Simulation summary

F-terminated bixbyite In2O3(111) (3.4 F nm⁻²), ligand transfer F* + Al(CH3)3 → CH3* + AlF(CH3)2, which hands CH3 to a top In atom (originally bonded to 3 O and 3 F), simulation cell with a 1.78 nm² cross-section parallel to the surface | r2SCAN+rVV10 | C-In distance at the transition state (a bond that the reaction forms): 2.62 Å | Al-F distance at the transition state (a bond that the reaction forms): 1.83 Å | Al-C distance at the transition state (a bond that the reaction breaks): 2.11 Å | lower bound on the transition state's imaginary frequency: 71 cm-1